Computed values

Compound  Symmetry  Case  Theory  Remark  Result
Si2N2O  Cmc21  Al on Si's site next to O on N's site, charge -1, spin 1/2, about C1 symmetry, nucleus: O with 1 Si at 1.59 Å and 1 Al at 1.74 Å, part of the defect, 2.73 Å from the atom with the most spin  HSE06  this charge is never the stable one  smallest-magnitude principal value of the ¹⁷O hyperfine tensor 0.00 MHz; principal component of A(¹⁷O) with the second-largest magnitude 0.49 MHz; largest-magnitude principal value of the ¹⁷O hyperfine tensor 0.53 MHz; core-polarization contribution to the ¹⁷O isotropic hyperfine coupling constant -0.03 MHz
otherwise uncovered (10-10) GaN at a lateral lattice strain of +1.5%  -  reaction CH3* + H* → CH4(g) (recombinative desorption) at two bonded surface atoms (Ga-CH3 and N-H), 1.35 nm² simulation cell  RPBE//r2SCAN+rVV10  not checked against measurements  net reaction energy to the desorbed, separated products 1.09 eV; E_rxn, adsorbed final state, no desorption 1.19 eV; energy cost of desorbing the gaseous product from the surface -0.11 eV
unmodified copper (110)  -  ordered monolayer of the thiol C12H26S (R-SH → RS* + ½ H2, R = dodecyl), grafting density 3.72 molecules/nm², 1 per simulation cell  rev-vdW-DF2  without the metal adatoms that real thiolates bind  no. of gauche bonds in tails 0 per cell; ⟨N_bonds⟩ (molecule–surface) 2 per molecule; mean bonding distance between sulfur in the molecule and copper in the surface 2.29 Å
amorphous oxide with a metal composition of In:Ga:Zn = 10:1:1  -  In atom (bonded to 5 O; 3.43 Å from the defect) at an O vacancy holding two H (charge +2; as one H on metal and a hydroxyl; the missing O was bonded to 2 In and 1 Ga; nearest metals Ga at 1.8 Å, In at 2.0 Å, In at 2.3 Å, In at 3.2 Å and In at 3.5 Å)  r2SCAN  such values missed their lab check, which had only other elements; a learned potential made the glass  ¹¹⁵In C_Q -141 MHz; quadrupolar asymmetry 0.66
BN  F-43m  vanadium (V, which isn't a vacancy) on B's site, net spin 1 μB at charge +1 and 2 μB at charge 0  DD-r2SCAN  -  configuration-coordinate difference ΔQ between the q = +1 and q = 0 equilibrium geometries 0.54 amu^½ Å; largest single-atom relaxation between charge states +1 and 0 0.05 Å
gaseous PH(OMe)  -  name: hydrido(methoxo)phosphorus  binary-encounter-Bethe (BEB) theory on G0W0 levels//ωB97X-D3(BJ)  this method missed its lab check  maximum of the total ionization cross section σ_ion(E) for electron collisions 8.70 Å²
β-Si3N4(0001) with 6.0 NH2 and 6.0 NH per nm²  -  reaction N-H* + ZrCp(NMe2)3 → N-Zr(NMe2)3* + CpH (first ligand exchange), 1.50 nm² cell  r2SCAN+rVV10  -  change in outward dipole moment per cell from the pre-reaction to the post-reaction surface (any gaseous product removed) -0.10 e Å
bixbyite In2O3  Ia-3  N on O's site next to interstitial H, net spin 0 μB at charge +2 and 1 μB at charge +1, in a metastable form at charge +2  HISS  one charge is never the lowest (negative U); a lower electronic state was found; such values missed their lab check  Franck–Condon shift d_FC in charge state +2, from the geometry of charge state +1 2.41 eV
ordered Hf0.5Zr0.5O2  Pc  Rh at the Hf position, total magnetic moment 0 μB for q = -1 and 1 μB for q = -2  DD-r2SCAN  a lower electronic state was found; such values missed their lab check  E_em for electron capture at q = -1 (vertical, if radiative) 0.95 eV; vertical optical ionization energy, electron to the conduction band, initial charge state -2 3.94 eV
gaseous Te(tBu)  -  name: (tert-butyl)tellurium  G0W0@ωB97X-D3(BJ)//ωB97X-D3(BJ)  not checked against measurements  binding energy of occupied level 1, counted from the highest, with levels of like energy grouped 7.7 eV; binding energy of occupied level 2, counted from the highest, with levels of like energy grouped 8.1 eV; binding energy of occupied level 3, counted from the highest, with levels of like energy grouped 9.1 eV; binding energy of occupied level 4, counted from the highest, with levels of like energy grouped 9.9 eV; binding energy of occupied level 5, counted from the highest, with levels of like energy grouped 10.1 eV; binding energy of occupied level 6, counted from the highest, with levels of like energy grouped 12.2 eV
zinc-blende GaAs  F-43m  B on Ga's site next to Zn on Ga's site, charge -1, Cs symmetry, local vibrational mode: the 3rd highest of 3  r2SCAN  -  change in harmonic wavenumber when the defect's boron-11 atom is replaced by boron-10 21.7 cm-1
an O vacancy near the interface of amorphous HfO2 on monolayer WSe2  -  3.2 Å into the amorphous HfO2 from interface 1, at a site bonded to 3 Hf  TASK  one site in one model; a nearby site is lower; a lower state of another sort isn't counted; the defect moves or rebonds away from this site; a lower structure may be missing; the same calculation in HSE06 missed its lab check  disproportionation energy U_eff for 2 D^q → D^(q+1) + D^(q−1), q = +1 0.45 eV
In-Ga-O in the amorphous phase (In:Ga at. ratio 1:5)  -  Ga atom (with a share of the trapped electrons; neighbours O at 1.91, 1.92 and 1.95 Å; nearest metal In at 2.66 Å; 1.57 Å from the defect) at an O vacancy holding one H (charge -1; as H on metal; the missing O was bonded to 1 In and 2 Ga; nearest metals Ga at 1.6 Å, In at 1.7 Å, Ga at 2.2 Å, Ga at 3.3 Å and In at 3.4 Å)  r2SCAN ΔSCF  not checked against measurements; a learned potential made the glass; metals trap two of the electrons, and in HSE06 such forms are almost never as stable as charge +1; includes a lasting rearrangement of the glass; without the cell's charged background, about 0.2 eV higher per unit of positive charge  E_B(Ga 2p) − ⟨E_B(Ga 2p, defect-free film)⟩ -0.46 eV
gas-phase protolysis Pt(CH3)CpCl2 + HCl → PtCpCl3 + CH4  -  -  ωB97X-D3(BJ)  -  r(Pt–C) of the reacting bond in the first reactant 2.05 Å; Mayer's bond order for the reacting platinum-carbon bond in the first-listed reactant 0.89; atomic charge of Pt in the first reactant from Hirshfeld population analysis 0.51 e; bond distance d(H–Cl) (reactant 2, reacting bond) 1.28 Å; Mayer's bond order for the reacting hydrogen-chlorine bond in the second-listed reactant 0.99
short-circuited capacitor of (001)-oriented monoclinic ZrO2 (space group P21/c) with (110)-oriented rhodium electrodes  -  d = 8 cation planes, strain-clamped to the polar phase, the 2-fold a axis along the polar phase's long axis, fcc Rh coherently strained to it, sharp single-domain model  r2SCAN+rVV10  the same calculation in HSE06 missed its lab check  n-type Schottky barrier height Φ_Bn (mean of the two interfaces) 1.39 eV; hole Schottky barrier φ_p (top and bottom interface average) 2.80 eV
hydroxylated m-ZrO2(-111) at a bridging OH coverage of 4.5 nm⁻²  -  surface Zr atom (bonded to 6 O, and to F of the adsorbate; 1.5 Å below the adsorbate-free surface's top heavy atom) beside intact adsorbed ClF3, coverage = 0.75/nm2  r2SCAN ΔSCF on r2SCAN+rVV10 geometries  its lab check passed, but had no case like this; its calibration, in a metal, may not carry over; at best metastable, as a reacted form is lower; less sure for a transition metal in a compound  binding energy E_b of the zirconium 3d5/2 level with respect to the vacuum level of the surface without adsorbates (calibrated to one measured line) 186.05 eV